Calculated properties

r²SCAN predicts that tetragonal ScRh₂In in P4/mmm, #123 has a mass per unit volume of 9.23 g/cm^3, a decomposition energy ΔE_d (compound minus competing phases) of 78 meV atom⁻¹, a cohesion energy of 5.18 eV/atom and a DOS at the Fermi level of 0.42 per eV per atom. r2SCAN+rVV10 gives SnIBr in Pnma a mass per unit volume of 5.38 g/cm^3, a decomposition energy ΔE_d (compound minus competing phases) of 22 meV atom⁻¹ and a cohesion energy of 2.80 eV/atom. r²SCAN gives orthorhombic AlAsO₃ in Pnma, #62 a mass per unit volume of 5.05 g/cm^3, a decomposition energy ΔE_d (compound minus competing phases) of 250 meV atom⁻¹ and a cohesion energy of 5.04 eV/atom. r²SCAN gives monoclinic CaHgCl₄ in P2₁/c, #14 a mass per unit volume of 3.74 g/cm^3, a decomposition energy ΔE_d (compound minus competing phases) of 33 meV atom⁻¹ and a cohesion energy of 3.02 eV/atom. r²SCAN predicts that orthorhombic Ti₂B in Cmcm, #63 has a mass per unit volume of 4.54 g/cm^3, a decomposition energy ΔE_d (compound minus competing phases) of 63 meV atom⁻¹, a cohesion energy of 5.72 eV/atom and a DOS at the Fermi level of 0.83 per eV per atom. r²SCAN predicts that tetragonal Pd₆PbSe₂ in I4mm, #107 has a mass per unit volume of 10.18 g/cm^3, a decomposition energy ΔE_d (compound minus competing phases) of 49 meV atom⁻¹, a cohesion energy of 3.88 eV/atom and a DOS at the Fermi level of 0.38 per eV per atom. rev-vdW-DF2 gives tetragonal LiCaN in P4/nmm, #129 a mass per unit volume of 2.84 g/cm^3 and a decomposition energy ΔE_d (compound minus competing phases) of 72 meV atom⁻¹. r2SCAN+rVV10 gives orthorhombic Cs₂TeSe₂ in Pmmn, #59 a mass per unit volume of 4.81 g/cm^3 and a cohesion energy of 2.93 eV/atom.